We ran PET-OMat-S (machine-learned potential) on a neutral Ta-on-W antisite (site 1 of 2) in orthorhombic Ta3W2N5 [Amm2] (50-atom cell, from the pure elements) and found that its defect formation enthalpy ΔHf is -1.94 eV.

When a neutral Ba vacancy (9-fold site) in Ba6Au2Al [Fmmm] (27-atom cell, from the pure elements) is calculated with WC (remark: doubtful: it includes the strain energy of another functional's geometry), the defect formation enthalpy ΔHf is 1.80 eV.